Simulation summary

r²SCAN on HSE06 geometries run on alpha-quartz silica (P3221), sodium–hafnium defect pair (Na_i–Hf_Si), charge 0, spin 1/2, about C1 symmetry, nucleus: Si with 4 O at 1.58 to 1.64 Å, 3.52 Å from the atom with the most spin (remark: this charge is never the stable one) finished: Voronoi atomic spin population ρ = 0.005 electrons
r²SCAN on HSE06 geometries run on wurtzite gallium nitride (P63mc), scandium–manganese defect pair (ScGa–MnGa), charge -1, spin 5/2, about Cs symmetry, nucleus: Mn with 4 N at 2.06 to 2.08 Å, part of the defect and with the most spin finished: Voronoi atomic spin population ρ = 4.456 electrons
DD-PBE0 on HSE06 geometries run on 4H-silicon carbide, nitrogen–carbon defect pair (NC–CSi), 4H polytype, charge 0, spin 1/2, on the hexagonal site of C and the quasi-cubic site of Si, about Cs symmetry, nucleus: Si with 4 C at 1.87 to 1.90 Å, 2.66 Å from the atom with the most spin, mean of 2 alike finished: Voronoi atomic spin population ρ = 0.037 electrons
PBEsol on HSE06 geometries run on baddeleyite-type hafnium oxide, oxygen–zirconium defect pair (O_i–Zr_Hf), charge +1, spin 1/2, about C1 symmetry, nucleus: Zr with 8 O at 2.10 to 2.29 Å, part of the defect, 2.18 Å from the atom with the most spin (remark: this charge is never the stable one) finished: Voronoi atomic spin population ρ = -0.010 electrons
PBEsol on HSE06 geometries run on rutile SnO2 (P42/mnm), N on O's site next to N on O's site, charge +1, spin 1/2, about C1 symmetry, nucleus: Sn with 5 O at 2.03 to 2.08 Å and 1 N at 2.13 Å, 2.13 Å from the atom with the most spin (remark: this charge is never the stable one) finished: Voronoi atomic spin population ρ = -0.003 electrons
DD-PBE0 on HSE06 geometries run on cubic indium oxide, silicon–magnesium defect pair (SiIn–MgIn), charge +1, spin 1/2, on the In site with 6 O at a mean 2.18 Å and the In site with 6 O at a mean 2.19 Å, about C1 symmetry, nucleus: Si with 4 O at 1.66 to 1.70 Å, part of the defect, 2.81 Å from the atom with the most spin (remark: a lower, rearranged state exists) finished: Voronoi atomic spin population ρ = -0.005 electrons
HSE06 run on zinc blende gallium arsenide, tellurium–gallium defect pair (TeAs–GaAs), charge 0, spin 1/2, about Cs symmetry, nucleus: Te with 4 Ga at 2.67 to 2.77 Å, part of the defect, 3.94 Å from the atom with the most spin finished: Voronoi atomic spin population ρ = 0.044 electrons, site-projected net spin of s character (PAW sphere) = 0.003 electrons, local p-channel spin population (PAW-sphere projection) = 0.033 electrons, integrated d spin density inside the atomic PAW sphere = 0.001 electrons
DD-PBE0 on HSE06 geometries run on beta-Si3N4 (P63/m), vanadium (V, which isn't a vacancy) on Si's site, charge -2, spin 3/2, about Cs symmetry, nucleus: Si with 4 N at 1.65 to 1.77 Å, 3.0 Å from the atom with the most spin, mean of 2 alike finished: Voronoi atomic spin population ρ = 0.016 electrons
HSE06 run on wurtzite aluminum nitride (P63mc), zirconium–titanium defect pair (ZrAl–TiAl), charge +1, spin 1/2, about Cs symmetry, nucleus: Zr with 5 N at 2.03 to 2.87 Å, part of the defect, 3.12 Å from the atom with the most spin finished: Voronoi atomic spin population ρ = 0.044 electrons, site-projected net spin of s character (PAW sphere) = 0.002 electrons, integrated d spin density inside the atomic PAW sphere = 0.029 electrons
PBEsol on HSE06 geometries run on HfSiO4 (I41/amd), Mn on Hf's site, charge +2, spin 5/2, about Cs symmetry, nucleus: Hf with 8 O at 2.07 to 2.34 Å, 3.37 Å from the atom with the most spin finished: Voronoi atomic spin population ρ = 0.002 electrons
r²SCAN on HSE06 geometries run on diamond cubic silicon, manganese–gold defect pair (Mn_i–Au_Si), charge +1, spin 3/2, about C3v symmetry, nucleus: Si with 4 Si at 2.34 to 2.42 Å and 1 Mn at 2.51 Å, 2.51 Å from the atom with the most spin, mean of 3 alike (remark: may be spin-contaminated; sensitive to the k-mesh) finished: Voronoi atomic spin population ρ = 0.059 electrons
PBEsol on HSE06 geometries run on α-Al2O3 (R-3c), C on Al's site next to Ca on Al's site, charge -1, spin 1/2, about C1 symmetry, nucleus: Al with 6 O at 1.83 to 1.97 Å, 2.7 Å from the atom with the most spin finished: Voronoi atomic spin population ρ = 0.011 electrons